Simulation summary

When a tetragonal V8Ru(101) slab (No. 139) (t_film = 11.2 Å) is calculated with r²SCAN+SOC, the workfunction is 3.82 eV.
We ran GAM on a tetragonal InAl5(110) slab (No. 123) (t_film = 4.2 Å) and found that its workfunction is 4.27 eV.
We ran r2SCAN meta-GGA on a cubic Hf2Co6B(111) slab (No. 225) (t_film = 4.3 Å) and found that its workfunction is 4.62 eV.
When the (11-20) surface of In5Te2SeS2 (R-3m) (4.1 Å film) is calculated with GGA-PBEsol, the workfunction is 4.78 eV.
We ran HISS on a monoclinic Rh3Cu7(110) slab (No. 12) (t_film = 7.0 Å) and found that its workfunction is 4.65 eV.
We ran r2SCAN meta-GGA on an orthorhombic TiAl2(010) slab (No. 59) (t_film = 9.4 Å) and found that its workfunction is 3.99 eV.
We ran r2SCAN meta-GGA on the (010) surface of Sc6GeS5 (C2/m) (11.0 Å film) and found that its workfunction is 2.90 eV.
We ran HSE06 hybrid DFT on the (10-10) surface of TiCu2Al (P63/mmc) (3.5 Å film) and found that its workfunction is 3.64 eV.
When a (001)-cut slab of NiPt (thickness ~8 Å, Ru replacing the outermost Ni atoms) is calculated with GGA-PBEsol, the workfunction is 5.55 eV.
We ran GGA-PBEsol on a monoclinic FePd6Zn5(100) slab (No. 12) (t_film = 13.0 Å) and found that its workfunction is 4.85 eV.
We ran MGGAC on a hexagonal MgFe2(10-10) slab (No. 194) (t_film = 8.3 Å) and found that its workfunction is 3.88 eV.
We ran r²SCAN+rVV10 on a rhombohedral SrNiAl2(11-20) slab (No. 160) (t_film = 4.2 Å) and found that its workfunction is 3.66 eV.
We ran GGA-PBEsol on a rhombohedral Mg4IrCu2(0001) slab (No. 166) (t_film = 7.0 Å) and found that its workfunction is 3.33 eV.
We ran vdW-DF3-opt1 on a monoclinic Ni2AuCu8(001) slab (No. 12) (t_film = 11.0 Å) and found that its workfunction is 4.74 eV.
When the (101) surface of Mg4SnSb (P4/mmm) (11.8 Å film) is calculated with BEEF-vdW, the workfunction is 3.06 eV.
We ran r²SCAN+D3(BJ)-ATM on a hexagonal BaRh2In(10-10) slab (No. 194) (t_film = 4.0 Å) and found that its workfunction is 2.67 eV.
We ran r2SCAN meta-GGA on the (10-10) surface of MgCuP (P63mc) (3.4 Å film) (remark: doubtful) and found that its workfunction is 4.01 eV.
We ran r2SCAN meta-GGA on a (10-10)-cut slab of Ca2Pd4InSn (thickness ~8 Å, Mg replacing the outermost Ca atoms) and found that its workfunction is 3.92 eV.
When a rhombohedral Ti2CSb(11-20) slab (No. 166) (t_film = 6.4 Å) is calculated with r2SCAN meta-GGA, the workfunction is 3.91 eV.
We ran r2SCAN meta-GGA on a hexagonal ScZr8(10-10) slab (No. 191) (t_film = 22.3 Å) and found that its workfunction is 4.21 eV.
We ran optPBE-vdW on a tetragonal Ni5CuAl4(101) slab (No. 123) (t_film = 11.3 Å) and found that its workfunction is 4.44 eV.
We ran r²SCAN+rVV10 on a CsCl-type OsAl(110) slab (t_film = 8.5 Å) and found that its workfunction is 4.97 eV.
When a (0001)-cut slab of TaRh3 (thickness t ≈ 11 Å) is calculated with HSE06 hybrid DFT, the workfunction is 4.71 eV.
When a hexagonal Nb4AlC2P(11-20) slab (No. 187) (t_film = 7.9 Å) is calculated with GGA-PBEsol, the workfunction is 3.76 eV.
We ran vdW-DF3-opt1 on a beta-Nb2C(10-10) slab (t_film = 20.2 Å) and found that its workfunction is 3.87 eV.
When the (001) surface of Ag2Zn3Ga2 (C2/m) (13.0 Å film) is calculated with GGA-PBEsol, the workfunction is 4.48 eV.
When a monoclinic Ca2Zn3Al(010) slab (No. 8) (t_film = 8.9 Å) is calculated with r2SCAN meta-GGA, the workfunction is 3.60 eV.
When a tetragonal La2RhAl4Ge2(100) slab (No. 139) (t_film = 8.5 Å) is calculated with HSE06 hybrid DFT, the workfunction is 3.55 eV.
When the (001) surface of Pu2Pt (Pnma) (4.6 Å film) is calculated with GGA-PBEsol, the workfunction is 2.73 eV.
When a tetragonal La4RhPd(101) slab (No. 124) (t_film = 7.1 Å) is calculated with WC, the workfunction is 2.06 eV.
We ran r2SCAN meta-GGA on a (100)-cut slab of FePt2Ni8 (around 12 Å in thickness, indices relative to the ordered structure's axes, outermost Pt exchanged for Pd) and found that its workfunction is 4.43 eV.
When the (101) surface of PdCo2Ge2 (P4/mbm) (8.8 Å film) is calculated with HSE06 hybrid DFT (remark: doubtful), the workfunction is 4.46 eV.